Simulation summary

formula, space group, system, theory, result
Pb2MgS2Se, P-3m1, -, DFT (PBEsol), "C33 99.37 GPa; C44 44.29 GPa; Poisson's ratio (Hill) 0.288; polycrystalline longitudinal sound velocity 3.908 km/s; speed of sound (shear waves, polycrystal) 2.132 km/s; θD from the mean sound velocity 246.2 K"
Li3AgCl4, R3m, +1% (0001) biaxial strain, DFT (PBEsol), calculated band gap 2.6 eV